Relaxed structures from a DFT study of the reaction O-H* + AlCl3 → O-AlCl2* + HCl (first ligand exchange) on hydroxylated bixbyite In2O3(111), with 3.4 bridging OH per nm²

They can include metastable forms and reference structures, such as a clean host or a free molecule. Learned potentials proposed many of the starting structures, and made any amorphous part.

A slab (AlCl3H12In48O78), relaxed in r2SCAN+rVV10 with the first 49 atoms held:
142
Lattice="14.3236 0 0 -7.1618 12.4046 0 0 0 25" pbc="T T F"
H 4.276 0.312 6.001
H 11.913 3.546 6
H 5.291 8.563 6
H 0.086 6.326 6.257
H -1.729 9.163 6.256
H 1.632 9.319 6.257
O 4.125 0.157 6.938
O 12.12 3.493 6.937
O 5.232 8.755 6.94
O -0.043 6.332 7.211
O 1.694 9.202 7.211
O -1.659 9.272 7.21
O 3.449 5.996 7.622
O -3.697 6.417 7.621
O 0.241 12.394 7.621
O 8.838 3.029 7.812
O 5.363 3.233 7.812
O 7.277 6.14 7.812
O 10.528 0.131 7.859
O 2.008 3.218 7.858
O 8.942 9.053 7.859
In -1.904 5.331 8.169
In 3.492 8.091 8.17
In -1.595 11.385 8.169
In 3.666 1.933 8.328
In 7.031 1.986 8.265
In 10.812 2.209 8.328
In 9.084 5.096 8.264
In 5.364 5.319 8.264
In 7 8.26 8.328
In -0.003 8.269 8.389
In 1.7 5.216 8.525
In -3.497 8.32 8.525
In 1.79 11.269 8.525
In 0.347 2.245 8.673
In -5.394 10.978 8.673
In 5.04 11.583 8.672
O 1.87 0.644 8.817
O 12.826 1.298 8.816
O 6.782 10.46 8.818
O -0.257 4.351 9.133
O 3.517 10.007 9.134
O -3.268 10.448 9.133
O 5.279 0.783 9.196
O 11.002 4.181 9.196
O 5.197 7.437 9.195
O -1.653 7.294 9.305
O 1.667 7.327 9.305
O -0.021 10.185 9.306
O 7.301 2.255 10.327
O 5.431 4.941 10.336
O 8.715 5.214 10.324
O 10.548 1.843 10.516
O 3.486 2.345 10.533
O 7.445 8.221 10.523
O 1.944 4.876 10.703
O -3.911 8.279 10.683
O 1.962 11.644 10.684
O -5.561 11.148 10.85
O 5.262 11.646 10.845
O 0.291 2.022 10.852
In 2.055 0.881 11.166
In 5.416 1.287 11.21
In 12.529 1.346 11.166
In 10.497 4.057 11.204
In 5.553 7.064 11.209
In 6.884 10.185 11.171
In -0.015 4.15 11.3
In -3.582 10.328 11.3
In 3.574 10.339 11.312
In 7.154 4.14 11.366
In 0.269 10.485 11.448
In 8.757 1.201 11.451
In 3.814 4.203 11.503
In 1.784 6.925 11.461
In 8.898 6.99 11.461
In -2.063 7.397 11.454
O -0.297 6.262 11.766
O 1.896 9.027 11.773
O -1.605 9.533 11.764
O -1.943 3.389 11.94
O -3.273 12.386 11.947
O 5.187 9.03 11.951
O 6.883 0.049 12.107
O 10.836 5.938 12.131
O 3.758 6.384 12.16
O 5.6 3.041 12.402
O 8.884 3.328 12.364
O 6.998 6.039 12.367
O 1.695 1.018 13.341
O 12.648 0.95 13.302
O 7.179 10.509 13.305
O 9.14 0.845 13.447
O 0.248 3.978 13.459
O 3.375 3.976 13.543
O 9.017 7.497 13.462
O -3.886 10.169 13.465
O 3.609 10.673 13.486
O 1.488 6.99 13.789
O -1.865 7.631 13.8
O 0.361 10.208 13.8
In -1.768 9.693 13.945
In -0.352 6.05 13.953
In 2.107 9.103 13.956
In -1.713 3.066 14.107
In 5.355 9.431 14.114
In -3.722 12.276 14.082
In -0.004 0.019 14.215
In 7.337 0.008 14.299
In 3.489 6.066 14.349
In 10.648 6.357 14.331
In 8.969 2.959 14.437
In 7.297 6.321 14.441
In 10.835 0.182 14.466
In 1.809 2.98 14.483
In 5.299 3.24 14.496
In 8.743 9.305 14.473
O -1.8 11.653 14.69
O 7.056 2.117 14.839
O -2.01 5.067 14.765
O 3.775 8.158 14.774
O 8.954 5.054 14.869
O 5.471 5.307 14.856
O 10.882 2.273 15.032
O 6.906 8.324 15.033
O 3.633 1.78 15.24
O -0.014 1.97 15.35
O -5.494 11.415 15.374
O 5.464 11.477 15.398
O 2.121 4.835 15.657
O -4.119 8.134 15.68
O 1.916 11.911 15.681
H 0.02 1.982 16.317
H -5.281 11.527 16.313
H 5.539 11.373 16.353
H 2.227 4.77 16.612
H -4.133 8.071 16.64
H 1.839 12.064 16.628
Al 3.718 1.665 17.002
Cl 5.285 3.035 17.506
Cl -3.254 12.047 17.667
Cl 1.852 2.387 17.847

A slab (AlCl3H12In48O78), relaxed in r2SCAN+rVV10 with the first 49 atoms held:
142
Lattice="14.3236 0 0 -7.1618 12.4046 0 0 0 25" pbc="T T F"
H 4.276 0.312 6.001
H 11.913 3.546 6
H 5.291 8.563 6
H 0.086 6.326 6.257
H -1.729 9.163 6.256
H 1.632 9.319 6.257
O 4.125 0.157 6.938
O 12.12 3.493 6.937
O 5.232 8.755 6.94
O -0.043 6.332 7.211
O 1.694 9.202 7.211
O -1.659 9.272 7.21
O 3.449 5.996 7.622
O -3.697 6.417 7.621
O 0.241 12.394 7.621
O 8.838 3.029 7.812
O 5.363 3.233 7.812
O 7.277 6.14 7.812
O 10.528 0.131 7.859
O 2.008 3.218 7.858
O 8.942 9.053 7.859
In -1.904 5.331 8.169
In 3.492 8.091 8.17
In -1.595 11.385 8.169
In 3.666 1.933 8.328
In 7.031 1.986 8.265
In 10.812 2.209 8.328
In 9.084 5.096 8.264
In 5.364 5.319 8.264
In 7 8.26 8.328
In -0.003 8.269 8.389
In 1.7 5.216 8.525
In -3.497 8.32 8.525
In 1.79 11.269 8.525
In 0.347 2.245 8.673
In -5.394 10.978 8.673
In 5.04 11.583 8.672
O 1.87 0.644 8.817
O 12.826 1.298 8.816
O 6.782 10.46 8.818
O -0.257 4.351 9.133
O 3.517 10.007 9.134
O -3.268 10.448 9.133
O 5.279 0.783 9.196
O 11.002 4.181 9.196
O 5.197 7.437 9.195
O -1.653 7.294 9.305
O 1.667 7.327 9.305
O -0.021 10.185 9.306
O 7.33 2.234 10.332
O 5.463 4.938 10.321
O 8.722 5.182 10.339
O 3.477 2.355 10.513
O 7.455 8.208 10.527
O 10.545 1.828 10.552
O 1.941 4.889 10.681
O -3.905 8.27 10.689
O 1.957 11.644 10.716
O 0.304 2.036 10.835
O -5.563 11.137 10.844
O 5.253 11.652 10.846
In 2.057 0.873 11.147
In 12.561 1.362 11.118
In 5.397 1.303 11.189
In 10.496 4.031 11.209
In 5.575 7.064 11.203
In 6.888 10.186 11.162
In 0.007 4.158 11.307
In -3.576 10.324 11.319
In 3.569 10.318 11.311
In 7.164 4.114 11.371
In 3.818 4.23 11.446
In 8.758 1.179 11.525
In 1.788 6.939 11.459
In 8.907 6.973 11.465
In -2.061 7.392 11.465
In 0.263 10.478 11.479
O -0.284 6.26 11.773
O 1.891 9.033 11.805
O -1.604 9.539 11.8
O -1.923 3.394 11.93
O 5.199 9.042 11.925
O -3.275 12.388 11.92
O 6.874 0.081 12.101
O 10.83 5.909 12.128
O 3.766 6.417 12.098
O 5.593 3.041 12.375
O 8.893 3.246 12.398
O 7 6.013 12.376
O 12.734 0.969 13.245
O 1.642 0.998 13.291
O 7.173 10.493 13.312
O 3.322 4.086 13.448
O 0.281 3.969 13.481
O 9.015 7.46 13.47
O -3.913 10.182 13.471
O 3.622 10.681 13.499
O 9.081 0.738 13.642
O 1.491 6.999 13.809
O -1.885 7.601 13.752
O 0.366 10.271 13.817
In -0.342 6.062 13.966
In 2.092 9.095 14.013
In -1.787 9.661 14.022
In -1.651 3.093 14.087
In 5.384 9.4 14.087
In -3.736 12.355 14.075
In 0.035 0 14.221
In 7.137 0.065 14.256
In 11 0.231 14.262
In 3.507 6.059 14.307
In 10.656 6.333 14.328
In 5.199 3.2 14.445
In 8.953 2.945 14.484
In 1.895 2.956 14.47
In 7.289 6.285 14.455
In 8.757 9.28 14.466
O 3.839 8.111 14.654
O -1.897 11.639 14.696
O -1.99 5.062 14.785
O 7.013 2.171 14.896
O 8.964 5.027 14.881
O 5.471 5.251 14.887
O 3.657 1.854 15.031
O 10.924 2.253 14.962
O 6.925 8.303 15.035
O 0.026 1.954 15.389
O -5.496 11.415 15.403
O 5.458 11.539 15.382
O 2.187 4.8 15.681
O -4.142 8.078 15.67
H -0.119 1.97 16.342
H 5.441 11.459 16.342
H -5.407 11.549 16.353
O 0.467 12.161 16.407
H 2.311 4.809 16.634
H -3.888 8.162 16.593
Cl -1.035 9.165 16.686
Cl 2.36 9.786 16.719
H 7.245 0.547 16.804
Al 0.454 10.649 17.296
Cl 0.276 11.004 19.364

A slab (AlCl3H12In48O78), relaxed in r2SCAN+rVV10 with the first 49 atoms held:
142
Lattice="14.3236 0 0 -7.1618 12.4046 0 0 0 25" pbc="T T F"
H 4.276 0.312 6.001
H 11.913 3.546 6
H 5.291 8.563 6
H 0.086 6.326 6.257
H -1.729 9.163 6.256
H 1.632 9.319 6.257
O 4.125 0.157 6.938
O 12.12 3.493 6.937
O 5.232 8.755 6.94
O -0.043 6.332 7.211
O 1.694 9.202 7.21
O -1.659 9.272 7.21
O 3.449 5.996 7.622
O -3.696 6.416 7.621
O 0.241 12.394 7.621
O 8.838 3.029 7.812
O 5.363 3.233 7.812
O 7.277 6.14 7.812
O 10.528 0.13 7.859
O 2.008 3.218 7.858
O 8.942 9.052 7.859
In -1.904 5.331 8.169
In 3.492 8.091 8.17
In -1.595 11.385 8.169
In 3.666 1.933 8.328
In 7.031 1.986 8.265
In 10.812 2.209 8.328
In 9.084 5.096 8.264
In 5.364 5.319 8.264
In 7 8.26 8.328
In -0.003 8.269 8.389
In 1.7 5.216 8.525
In -3.497 8.32 8.525
In 1.79 11.269 8.525
In 0.347 2.245 8.673
In -5.394 10.978 8.673
In 5.04 11.583 8.672
O 1.87 0.644 8.817
O 12.826 1.298 8.816
O 6.782 10.46 8.818
O -0.257 4.351 9.133
O 3.517 10.007 9.134
O -3.268 10.448 9.133
O 5.279 0.783 9.196
O 11.002 4.181 9.196
O 5.198 7.437 9.195
O -1.653 7.294 9.305
O 1.667 7.327 9.305
O -0.021 10.185 9.306
O 7.325 2.233 10.335
O 5.447 4.941 10.324
O 8.716 5.199 10.327
O 10.545 1.846 10.533
O 3.476 2.337 10.524
O 7.449 8.215 10.517
O 1.944 4.879 10.683
O -3.908 8.281 10.684
O 1.963 11.65 10.703
O 0.283 2.015 10.849
O -5.559 11.139 10.846
O 5.26 11.646 10.853
In 2.056 0.87 11.171
In 5.425 1.276 11.21
In 12.528 1.341 11.167
In 10.497 4.048 11.209
In 5.559 7.062 11.203
In 6.888 10.179 11.167
In 0.003 4.139 11.3
In -3.584 10.332 11.312
In 3.571 10.317 11.301
In 7.158 4.127 11.364
In -2.058 7.395 11.448
In 8.772 1.202 11.503
In 3.817 4.211 11.461
In 1.785 6.92 11.453
In 8.9 6.985 11.451
In 0.268 10.486 11.46
O -0.295 6.248 11.764
O 1.884 9.016 11.766
O -1.608 9.534 11.772
O -1.932 3.378 11.947
O 5.194 9.027 11.94
O -3.257 12.383 11.952
O 10.838 5.936 12.109
O 3.761 6.414 12.132
O 6.912 0.063 12.16
O 5.59 3.042 12.366
O 8.885 3.33 12.4
O 6.995 6.029 12.365
O 1.627 0.963 13.307
O 12.589 0.959 13.344
O 7.171 10.479 13.303
O 9.018 7.492 13.447
O 9.19 0.935 13.542
O 0.294 3.953 13.466
O 3.318 4.061 13.463
O -3.89 10.194 13.485
O 3.588 10.629 13.46
O 1.482 6.974 13.8
O -1.862 7.613 13.799
O 0.359 10.197 13.788
In -0.351 6.027 13.943
In 2.094 9.074 13.953
In -1.78 9.677 13.956
In -1.612 3.044 14.083
In 5.359 9.385 14.108
In -3.687 12.327 14.115
In 7.143 12.39 14.218
In 3.493 6.043 14.332
In 10.646 6.351 14.3
In 0.159 12.392 14.348
In 5.197 3.158 14.441
In 7.275 6.284 14.439
In 10.834 0.077 14.484
In 1.889 2.919 14.474
In 8.864 2.968 14.492
In 8.744 9.292 14.466
O -2.032 5.019 14.689
O 8.963 5.05 14.841
O 3.775 8.129 14.767
O -1.795 11.595 14.774
O 6.988 2.083 14.851
O 5.468 5.225 14.87
O 3.656 1.819 15.034
O 6.911 8.286 15.03
O 10.956 2.261 15.241
O 0.016 1.94 15.378
O -5.514 11.396 15.399
O 5.457 11.407 15.352
O 2.174 4.772 15.681
O -4.109 8.111 15.676
O 1.907 11.824 15.654
H -0.183 2.064 16.318
H 5.427 11.431 16.319
H -5.46 11.511 16.354
H 2.236 4.792 16.64
H -4.191 7.978 16.625
H 1.913 11.945 16.61
Al 11.002 2.394 17.002
Cl 9.022 3.036 17.499
Cl -1.682 3.588 17.676
Cl 11.325 0.416 17.844

A slab (AlCl2H11In48O78), relaxed in r2SCAN+rVV10 with the first 49 atoms held:
140
Lattice="14.3236 0 0 -7.1618 12.4046 0 0 0 25" pbc="T T F"
H 4.276 0.312 6.001
H 11.913 3.546 6
H 5.291 8.563 6
H 0.086 6.326 6.257
H -1.729 9.163 6.256
H 1.632 9.319 6.257
O 4.125 0.157 6.938
O 12.12 3.493 6.937
O 5.232 8.755 6.94
O -0.043 6.332 7.211
O 1.694 9.202 7.211
O -1.659 9.272 7.21
O 3.449 5.996 7.622
O -3.697 6.417 7.621
O 0.241 12.394 7.621
O 8.838 3.029 7.812
O 5.363 3.233 7.812
O 7.277 6.14 7.812
O 10.528 0.131 7.859
O 2.008 3.218 7.858
O 8.942 9.053 7.859
In -1.904 5.331 8.169
In 3.492 8.091 8.17
In -1.595 11.385 8.169
In 3.666 1.933 8.328
In 7.031 1.986 8.265
In 10.812 2.209 8.328
In 9.084 5.096 8.264
In 5.364 5.319 8.264
In 7 8.26 8.328
In -0.003 8.269 8.389
In 1.7 5.216 8.525
In -3.497 8.32 8.525
In 1.79 11.269 8.525
In 0.347 2.245 8.673
In -5.394 10.978 8.673
In 5.04 11.583 8.672
O 1.87 0.644 8.817
O 12.826 1.298 8.816
O 6.782 10.46 8.818
O -0.257 4.351 9.133
O 3.517 10.007 9.134
O -3.268 10.448 9.133
O 5.279 0.783 9.196
O 11.002 4.181 9.196
O 5.197 7.437 9.195
O -1.653 7.294 9.305
O 1.667 7.327 9.305
O -0.021 10.185 9.306
O 7.322 2.228 10.337
O 5.449 4.94 10.327
O 8.725 5.185 10.34
O 3.474 2.353 10.521
O 7.45 8.206 10.523
O 10.54 1.829 10.551
O 1.942 4.888 10.682
O -3.9 8.276 10.693
O 1.958 11.651 10.714
O 0.3 2.03 10.835
O -5.551 11.139 10.833
O 5.259 11.648 10.844
In 12.553 1.355 11.14
In 2.054 0.87 11.165
In 5.385 1.312 11.186
In 10.498 4.032 11.211
In 5.565 7.078 11.213
In 6.894 10.178 11.171
In 0.003 4.149 11.305
In -3.579 10.335 11.313
In 3.58 10.332 11.321
In 7.156 4.12 11.365
In 0.266 10.48 11.44
In 8.763 1.183 11.531
In 3.811 4.231 11.465
In 1.783 6.93 11.453
In 8.906 6.978 11.466
In -2.06 7.387 11.46
O -0.289 6.261 11.768
O 1.867 9.038 11.781
O -1.59 9.54 11.79
O -1.924 3.394 11.926
O 5.19 9.047 11.963
O -3.262 12.389 11.95
O 6.854 0.056 12.083
O 10.84 5.914 12.13
O 3.758 6.429 12.119
O 5.593 3.042 12.385
O 8.881 3.25 12.389
O 6.999 6.018 12.371
O 1.635 0.979 13.293
O 12.686 0.959 13.262
O 7.243 10.46 13.272
O 0.277 3.969 13.467
O 3.305 4.084 13.464
O 9.039 7.47 13.463
O -3.879 10.186 13.472
O 3.571 10.686 13.499
O 9.043 0.729 13.656
O 1.486 6.999 13.795
O -1.858 7.62 13.785
In 2.099 9.093 13.949
O 0.367 10.265 13.909
In -0.337 6.041 13.957
In -1.79 9.674 13.971
In -1.656 3.083 14.095
In -3.742 12.338 14.112
In 7.099 0.083 14.202
In 5.387 9.442 14.154
In 7.17 12.372 14.218
In 3.491 6.072 14.333
In 10.657 6.34 14.332
In 10.966 0.221 14.352
In 7.274 6.29 14.45
In 1.87 2.935 14.48
In 8.928 2.966 14.474
In 5.176 3.198 14.453
In 8.758 9.286 14.462
O 3.786 8.153 14.73
O -1.992 5.073 14.777
O -1.861 11.608 14.785
O 6.998 2.135 14.888
O 10.884 2.322 14.915
O 8.943 5.044 14.887
O 5.454 5.25 14.881
O 3.655 1.839 15.026
O 6.931 8.285 15.022
O 0.007 1.954 15.35
O 5.597 11.358 15.326
O -5.461 11.405 15.391
O 2.16 4.797 15.676
O -4.071 8.133 15.675
H -0.162 1.83 16.299
H -5.465 11.541 16.347
O 3.44 12.274 16.527
H 2.231 4.812 16.634
H -4.156 8.028 16.627
H 10.381 0.717 16.926
Al 5.004 11.51 16.967
Cl 4.743 9.658 17.934
Cl 13.398 0.499 18.062

A slab (AlCl2H11In48O78), relaxed in r2SCAN+rVV10 with the first 49 atoms held:
140
Lattice="14.3236 0 0 -7.1618 12.4046 0 0 0 25" pbc="T T F"
H 4.276 0.312 6.001
H 11.913 3.546 6
H 5.291 8.563 6
H 0.086 6.326 6.257
H -1.729 9.163 6.256
H 1.632 9.319 6.257
O 4.125 0.157 6.938
O 12.12 3.493 6.937
O 5.232 8.755 6.94
O -0.043 6.332 7.211
O 1.694 9.202 7.211
O -1.659 9.272 7.21
O 3.449 5.996 7.622
O -3.697 6.417 7.621
O 0.241 12.394 7.621
O 8.838 3.029 7.812
O 5.363 3.233 7.812
O 7.277 6.14 7.812
O 10.528 0.131 7.859
O 2.008 3.218 7.858
O 8.942 9.053 7.859
In -1.904 5.331 8.169
In 3.492 8.091 8.17
In -1.595 11.385 8.169
In 3.666 1.933 8.328
In 7.031 1.986 8.265
In 10.812 2.209 8.328
In 9.084 5.096 8.264
In 5.364 5.319 8.264
In 7 8.26 8.328
In -0.003 8.269 8.389
In 1.7 5.216 8.525
In -3.497 8.32 8.525
In 1.79 11.269 8.525
In 0.347 2.245 8.673
In -5.394 10.978 8.673
In 5.04 11.583 8.672
O 1.87 0.644 8.817
O 12.826 1.298 8.816
O 6.782 10.46 8.818
O -0.257 4.351 9.133
O 3.517 10.007 9.134
O -3.268 10.448 9.133
O 5.279 0.783 9.196
O 11.002 4.181 9.196
O 5.197 7.437 9.195
O -1.653 7.294 9.305
O 1.667 7.327 9.305
O -0.021 10.185 9.306
O 7.326 2.215 10.342
O 5.449 4.943 10.327
O 8.716 5.181 10.335
O 10.546 1.83 10.541
O 3.477 2.342 10.532
O 7.445 8.213 10.527
O 1.951 4.886 10.678
O -3.905 8.271 10.692
O 1.94 11.653 10.709
O 0.312 2.038 10.826
O -5.543 11.138 10.837
O 5.254 11.648 10.847
In 12.564 1.367 11.115
In 2.047 0.867 11.169
In 5.393 1.306 11.194
In 10.495 4.03 11.205
In 5.563 7.095 11.223
In 6.892 10.184 11.195
In 0.011 4.149 11.299
In -3.577 10.323 11.316
In 3.569 10.319 11.316
In 7.159 4.118 11.364
In 1.779 6.927 11.449
In 0.253 10.488 11.447
In 8.781 1.183 11.532
In 3.817 4.232 11.462
In 8.895 6.975 11.464
In -2.068 7.363 11.451
O -0.285 6.25 11.759
O 1.84 9.028 11.769
O -1.596 9.531 11.791
O -1.921 3.417 11.909
O 5.193 9.062 11.995
O -3.259 12.382 11.968
O 6.859 0.07 12.149
O 10.813 5.906 12.121
O 3.756 6.439 12.126
O 5.597 3.045 12.375
O 8.89 3.242 12.391
O 6.993 6.015 12.371
O 12.746 1.022 13.209
O 1.597 0.971 13.306
O 7.294 10.461 13.284
O 0.292 3.962 13.465
O 3.321 4.093 13.464
O 9.024 7.469 13.462
O -3.832 10.177 13.498
O 3.474 10.675 13.458
O 9.15 0.743 13.652
O -1.88 7.555 13.73
O 1.475 6.995 13.799
In 2.068 9.084 13.938
O 0.316 10.276 13.87
In -0.34 6.021 13.951
In -1.783 9.591 13.975
In -1.643 3.074 14.078
In -3.808 12.332 14.084
In 7.242 0.082 14.246
In 5.353 9.516 14.215
In 11.087 0.192 14.314
In 3.5 6.088 14.335
In 10.646 6.315 14.325
In 7.129 12.352 14.275
In 5.205 3.208 14.437
In 7.277 6.304 14.45
In 1.89 2.934 14.467
In 8.996 2.954 14.478
In 8.747 9.277 14.47
O -1.995 5.045 14.776
O 3.761 8.174 14.766
O 7.037 2.159 14.879
O 8.949 5.03 14.872
O 5.461 5.258 14.888
O -1.91 11.608 14.893
O 3.688 1.819 14.983
O 10.937 2.259 14.975
O 6.903 8.296 15.025
O 5.455 11.457 15.228
O 0.038 1.967 15.39
O -5.436 11.395 15.409
O 2.183 4.79 15.68
O -4.155 8.055 15.659
H -0.117 1.966 16.342
H -5.321 11.518 16.36
O 0.148 12.157 16.514
H 2.268 4.809 16.637
H -3.849 8.176 16.562
Al -1.457 11.414 16.589
Cl -1.19 9.249 16.724
H 7.397 0.653 16.849
Cl -2.856 12.129 17.995

A slab (AlCl2H11In48O78), relaxed in r2SCAN+rVV10 with the first 49 atoms held:
140
Lattice="14.3236 0 0 -7.1618 12.4046 0 0 0 25" pbc="T T F"
H 4.276 0.312 6.001
H 11.913 3.546 6
H 5.291 8.563 6
H 0.086 6.326 6.257
H -1.729 9.163 6.256
H 1.632 9.319 6.257
O 4.125 0.157 6.938
O 12.12 3.493 6.937
O 5.232 8.755 6.94
O -0.043 6.332 7.211
O 1.694 9.202 7.211
O -1.659 9.272 7.21
O 3.449 5.996 7.622
O -3.697 6.417 7.621
O 0.241 12.394 7.621
O 8.838 3.029 7.812
O 5.363 3.233 7.812
O 7.277 6.14 7.812
O 10.528 0.131 7.859
O 2.008 3.218 7.858
O 8.942 9.053 7.859
In -1.904 5.331 8.169
In 3.492 8.091 8.17
In -1.595 11.385 8.169
In 3.666 1.933 8.328
In 7.031 1.986 8.265
In 10.812 2.209 8.328
In 9.084 5.096 8.264
In 5.364 5.319 8.264
In 7 8.26 8.328
In -0.003 8.269 8.389
In 1.7 5.216 8.525
In -3.497 8.32 8.525
In 1.79 11.269 8.525
In 0.347 2.245 8.673
In -5.394 10.978 8.673
In 5.04 11.583 8.672
O 1.87 0.644 8.817
O 12.826 1.298 8.816
O 6.782 10.46 8.818
O -0.257 4.351 9.133
O 3.517 10.007 9.134
O -3.268 10.448 9.133
O 5.279 0.783 9.196
O 11.002 4.181 9.196
O 5.197 7.437 9.195
O -1.653 7.294 9.305
O 1.667 7.327 9.305
O -0.021 10.185 9.306
O 7.277 2.259 10.342
O 5.419 4.939 10.342
O 8.713 5.207 10.323
O 10.535 1.845 10.515
O 7.46 8.227 10.515
O 3.478 2.358 10.561
O 1.945 4.87 10.725
O -3.904 8.276 10.675
O 1.951 11.638 10.687
O -5.555 11.139 10.841
O 5.256 11.638 10.831
O 0.289 2.024 10.852
In 2.051 0.864 11.154
In 5.402 1.303 11.219
In 12.518 1.34 11.174
In 10.495 4.046 11.209
In 5.598 7.08 11.186
In 6.887 10.194 11.168
In -0.028 4.143 11.308
In -3.572 10.324 11.295
In 3.574 10.332 11.311
In 7.141 4.145 11.374
In 1.779 6.924 11.44
In -2.059 7.394 11.448
In 8.745 1.199 11.457
In 8.914 6.987 11.453
In 0.266 10.489 11.457
In 3.807 4.212 11.558
O -0.276 6.272 11.777
O 1.895 9.001 11.786
O -1.599 9.521 11.761
O -3.272 12.376 11.934
O -1.942 3.384 11.962
O 5.201 9.03 11.952
O 6.856 0.053 12.12
O 10.846 5.934 12.121
O 3.776 6.423 12.092
O 5.535 3.083 12.434
O 8.868 3.329 12.366
O 7.02 6.053 12.359
O 12.59 0.902 13.268
O 1.675 0.987 13.312
O 7.193 10.526 13.295
O 9.117 0.826 13.443
O 0.252 3.991 13.478
O 9.048 7.516 13.452
O -3.864 10.157 13.452
O 3.592 10.667 13.458
O 3.302 4.16 13.702
O -1.85 7.615 13.79
O 0.368 10.194 13.773
In -0.355 6.051 13.948
O 1.541 6.938 13.91
In 2.111 9.116 13.969
In -1.754 9.665 13.95
In 5.387 9.479 14.111
In -3.674 12.249 14.075
In 14.28 0.019 14.242
In -1.728 3.034 14.16
In 3.673 6.213 14.214
In 7.326 0.003 14.32
In -3.658 6.352 14.331
In 1.783 2.872 14.35
In 8.967 2.964 14.444
In 7.36 6.359 14.431
In 10.819 0.173 14.452
In 8.766 9.327 14.478
In 5.337 3.256 14.555
O -1.772 11.579 14.749
O -2.006 5.061 14.763
O 5.537 5.358 14.8
O 3.813 8.216 14.785
O 7.086 2.124 14.865
O 8.978 5.065 14.865
O 3.872 1.71 15.024
O 10.843 2.258 15.033
O 6.932 8.348 15.025
O -5.471 11.424 15.349
O -0.341 1.823 15.359
O 5.417 11.408 15.381
O -4.091 8.136 15.671
O 1.913 11.849 15.662
H 0.244 2.134 16.095
H 5.492 11.335 16.338
H -5.278 11.605 16.286
O 1.822 2.84 16.397
H -4.097 8.075 16.63
H 1.852 11.992 16.612
Al 3.313 2.048 16.698
Cl 4.91 3.388 17.332
Cl 3.191 0.249 17.874

A slab (AlCl2H11In48O78), relaxed in r2SCAN+rVV10 with the first 49 atoms held:
140
Lattice="14.3236 0 0 -7.1618 12.4046 0 0 0 25" pbc="T T F"
H 4.276 0.312 6.001
H 11.913 3.546 6
H 5.291 8.563 6
H 0.086 6.326 6.257
H -1.729 9.163 6.256
H 1.632 9.319 6.257
O 4.125 0.157 6.938
O 12.12 3.493 6.937
O 5.232 8.755 6.94
O -0.043 6.332 7.211
O 1.694 9.202 7.21
O -1.659 9.272 7.21
O 3.449 5.996 7.622
O -3.696 6.416 7.621
O 0.241 12.394 7.621
O 8.838 3.029 7.812
O 5.363 3.233 7.812
O 7.277 6.14 7.812
O 10.528 0.13 7.859
O 2.008 3.218 7.858
O 8.942 9.052 7.859
In -1.904 5.331 8.169
In 3.492 8.091 8.17
In -1.595 11.385 8.169
In 3.666 1.933 8.328
In 7.031 1.986 8.265
In 10.812 2.209 8.328
In 9.084 5.096 8.264
In 5.364 5.319 8.264
In 7 8.26 8.328
In -0.003 8.269 8.389
In 1.7 5.216 8.525
In -3.497 8.32 8.525
In 1.79 11.269 8.525
In 0.347 2.245 8.673
In -5.394 10.978 8.673
In 5.04 11.583 8.672
O 1.87 0.644 8.817
O 12.826 1.298 8.816
O 6.782 10.46 8.818
O -0.257 4.351 9.133
O 3.517 10.007 9.134
O -3.268 10.448 9.133
O 5.279 0.783 9.196
O 11.002 4.181 9.196
O 5.198 7.437 9.195
O -1.653 7.294 9.305
O 1.667 7.327 9.305
O -0.021 10.185 9.306
O 7.323 2.228 10.337
O 5.449 4.94 10.327
O 8.725 5.185 10.339
O 3.474 2.352 10.521
O 7.45 8.206 10.523
O 10.542 1.83 10.552
O 1.941 4.888 10.682
O -3.9 8.276 10.692
O 1.958 11.652 10.713
O 0.301 2.03 10.836
O -5.551 11.14 10.834
O 5.26 11.648 10.844
In 12.554 1.355 11.141
In 2.053 0.87 11.167
In 5.384 1.312 11.186
In 10.5 4.032 11.212
In 5.565 7.079 11.213
In 6.894 10.179 11.172
In 0.004 4.149 11.306
In -3.579 10.335 11.314
In 3.58 10.333 11.32
In 7.157 4.12 11.364
In 0.266 10.481 11.441
In 8.763 1.184 11.53
In 3.811 4.23 11.463
In 1.782 6.931 11.453
In 8.905 6.977 11.464
In -2.061 7.388 11.459
O -0.291 6.259 11.768
O 1.867 9.039 11.779
O -1.591 9.54 11.789
O -1.922 3.394 11.928
O 5.19 9.048 11.963
O -3.263 12.39 11.952
O 6.853 0.056 12.083
O 10.841 5.913 12.13
O 3.759 6.428 12.118
O 5.594 3.041 12.384
O 8.881 3.251 12.388
O 6.999 6.019 12.37
O 1.635 0.978 13.296
O 12.69 0.959 13.265
O 7.244 10.459 13.272
O 0.279 3.97 13.474
O 3.305 4.081 13.461
O 9.039 7.469 13.462
O -3.88 10.186 13.473
O 3.568 10.688 13.496
O 9.043 0.731 13.655
O 1.483 7.002 13.791
O -1.859 7.622 13.785
In 2.099 9.094 13.947
O 0.366 10.266 13.908
In -0.338 6.044 13.956
In -1.791 9.675 13.971
In -1.654 3.084 14.097
In -3.743 12.339 14.115
In 7.1 0.083 14.202
In 5.386 9.441 14.154
In 7.171 12.369 14.222
In 10.966 0.222 14.349
In 3.493 6.072 14.328
In 10.656 6.34 14.332
In 7.275 6.289 14.449
In 1.872 2.936 14.483
In 8.929 2.966 14.473
In 5.178 3.198 14.453
In 8.758 9.285 14.461
O 3.787 8.151 14.723
O -1.991 5.075 14.778
O -1.862 11.609 14.785
O 6.998 2.135 14.887
O 10.885 2.324 14.915
O 8.944 5.044 14.887
O 5.457 5.249 14.878
O 3.655 1.841 15.03
O 6.932 8.283 15.022
O 5.594 11.35 15.324
O 0.008 1.953 15.357
O -5.463 11.404 15.394
O 2.177 4.81 15.68
O -4.071 8.134 15.675
H -0.158 1.831 16.306
H -5.474 11.539 16.349
O 3.438 12.282 16.522
H 2.274 4.844 16.636
H -4.162 8.025 16.626
H 10.393 0.731 16.917
Al 4.986 11.487 16.961
Cl 4.662 9.62 17.884
Cl 13.4 0.44 18.077
